Computed values

HgZn$_{3}$Se$_{2}$Te$_{2}$ in #160, under uniaxial strain of +2% in the [1$\bar{1}$00] direction, other dimensions fixed by MACE-MPA-0 (machine-learned potential) -> energy relative to the unstrained structure 2.503 meV atom⁻¹, uniaxial normal stress (compression negative) 1.396 GPa
GaAl3P2Bi2 in R3m, -1.5% biaxial strain in the (0001) plane by DFT (PBEsol) -> energy relative to the unstrained structure 3.673 meV atom⁻¹, direction-averaged in-plane stress σ$_{ip}$ (positive for tension) -1.620 GPa
Zn2GaAl3O8 in R-3m, +2.4% biaxial strain in the (0001) plane by DFT (PBEsol) -> energy relative to the unstrained structure 13.56 meV atom⁻¹, direction-averaged in-plane stress σ$_{ip}$ (positive for tension) 9.047 GPa
ZnAl2O4 spinel in Fd-3m, -2% biaxial strain in the (110) plane by DFT (PBEsol) -> energy relative to the unstrained structure 9.690 meV atom⁻¹, direction-averaged in-plane stress σ$_{ip}$ (positive for tension) -8.312 GPa